- rearranged form of amorphous SiO2 with OH, then modified (added HF: 0.7 per nm²), recoil ejection of F from the surface, PKA: F with 1 F–Si bond to the surface, depth from topmost atom: 1.47 Å, direction: outward normal, cell: 1.45 nm², temperature: 0 K: r²SCAN+rVV10 on r²SCAN geometries (remark: not checked against measurements; a learned potential made the glass) E_removal (neutral F to infinite separation, unrelaxed) 7.13 eV
- cubic GaAs, O_As defect, charge 0, spin 1/2, about C3v symmetry, nucleus: As with 4 Ga at 2.45 to 2.48 Å, 8.33 Å from the atom with the most spin, mean of 6 alike: HSE06 (remark: this charge is never the stable one; the isotropic part lacks core polarization; in a test radical the isotropic part was over 25% off the all-electron value) ⁷⁵As principal hyperfine coupling constant of smallest magnitude 6.27 MHz, intermediate-magnitude principal value of the ⁷⁵As hyperfine tensor 6.36 MHz, ⁷⁵As A-tensor principal value A3 (ordered by increasing magnitude) 8.32 MHz
- reactant complex (RC) for the ligand-exchange reaction Zn(CH₃)₂ + SiH₃N(CH₃)₂ → Zn(N(CH₃)₂)(CH₃) + SiH₃CH₃ in the gas phase, S = 0: PW6B95-D3(BJ)//ωB97X-D3(BJ) (remark: not checked against measurements) relative enthalpy at 298 K (vs. separated reactants) -23.1 kJ/mol
- monoclinic ZrO₂, zirconium-vacancy-assisted migration of zirconium-site tantalum, path: the lowest for long-range travel along one line, charge -3: PBEsol (remark: not checked against measurements) migration energy 3.13 eV
- amorphous InGaZnO_x (In/Ga/Zn molar ratio 2/1/2), O atom (bonded to 3 In and 1 Zn; 3.92 Å from the defect) at interstitial H (charge -1; as H on metal; nearest metals In at 1.8 Å, In at 2.0 Å, In at 3.0 Å, Ga at 3.0 Å and Zn at 3.2 Å): LAK on r²SCAN geometries (remark: such values missed their lab check; a learned potential made the glass; usually not the lowest form at this charge) nuclear quadrupole coupling constant C_Q of ¹⁷O 3.50 MHz
- wurtzite-type ZnO with beryllium substituted on 8.33% of the cation sites, (0001) film, -3% biaxial strain, one Zn₄₄Be₄O₄₈ SQS: PBEsol (remark: not checked against measurements) lattice constant a 3.086 angstrom, cell parameter c 5.284 angstrom
- gas-phase reaction SiCl3(CH2CH2CH3) + cyclo[OSiH2OSiH2OSiH2] → SiCl2(CH2CH2CH3)(OSiH2OSiH2OSiH2Cl), second reactant: a molecular model of a siloxane ring of three Si; surface modeled: silica: r²SCAN-D4//ωB97X-D3(BJ) (remark: not checked against measurements; part of the path wasn't followed, so the barrier may be higher) enthalpy of the singlet transition state relative to the separated reactants at 298 K 116.6 kJ/mol
- reaction of Si(OH)₃(OAl(OH)₂(H₂O)) with H₃PO₄ in water to give Si(OH)₃(OP(O)(OH)₂) and Al(OH)₃(H₂O), pure water as a continuum only, non-dissociated solutes at 1 mol/L: ωB97M-V/SMD//B3LYP-D4 (remark: checked against only a few measurements) Gibbs free energy change for the reaction at 25 °C 23.4 kJ/mol, ΔrE (electronic) 30.6 kJ/mol
- pristine Ru(0001), reaction Hf(MeCp)2Me(OMe) → C14H19HfO* + H* (by C-H scission; Hf(MeCp)2Me(OMe) = methoxo(methyl)bis(methylcyclopentadienyl)hafnium) at a full inhibitor layer of trimethoxy(propyl)silane (bound by Si(nPr)(OMe)3 → SiC6H15O3* + ½ H2; 1.9 per nm²), less one molecule per cell,, cell footprint 1.57 nm², gas pressure set to 10 Pa: transition-state theory on rev-vdW-DF2//r²SCAN+rVV10 (remark: not checked against measurements; an unconfirmed saddle; other bonds change too; with estimated vibrations) Arrhenius activation energy Ea with the adsorbed state as initial state, T = 250 °C 0.95 eV, lg(k/s⁻¹) for the reaction starting from the adsorbed state, 250 °C 3.9, base-10 logarithm of the reverse rate coefficient in s⁻¹ at 250 °C 3.2, log10 γ (γ = reaction probability per collision) at 250 °C -2.6
- wurtzite GaN with Y on 8.33% of the cation sites, (0001) film at -1% biaxial strain, one quasi-random Ga44Y4N48 cell: HSE06 on r²SCAN+rVV10 geometries (remark: this method missed its lab check) theoretical bandgap (counting any defect levels) 3.30 eV
- Al(CH₃)₂ adsorbed on the Cp-precovered, Al/Ni-terminated NiAl(110) surface (2.4 Cp/nm²), supercell area of 1.64 nm²: rev-vdW-DF2 (remark: this method missed its lab check on clean surfaces; the search may have missed a lower arrangement of the layer; the clean surface's cell may differ in width) E_ads − E_ads(clean surface), positive if weaker 0.04 eV
- α-Al₂O₃ (#167), Hf_Al defect, lowest-energy configuration for each charge state: HSE06 (remark: not checked against measurements) ΔE^f (q = +1, EF = Ev, hydrostatic, ΔV/V0 = -1.5%) 251 meV, ΔE^f (q = +1, EF = Ev, hydrostatic, ΔV/V0 = +1.5%) -243 meV, E_form(ε_biax = -2%) − E_form(ε_biax = 0), (001) plane, q = +1, EF = EV 652 meV, E_form(ε_biax = +2%) − E_form(ε_biax = 0), (001) plane, q = +1, EF = EV -394 meV, ΔE^f (q = +1, EF = Ev, σ ∥ [100], ε = -1%) 111 meV, ΔE^f (q = +1, EF = Ev, σ ∥ [100], ε = +1%) -72 meV